First-principles data

formula  symmetry  system  functional  computed band gap [eV]
PbSrHfSnO6  P4/mmm  -  revPBE  2.26
Ge6Mn3V3Y  P6mm, No. 183  lattice parameters set to YMn3Nb3Ge6 values  DFT-r2SCAN  0.00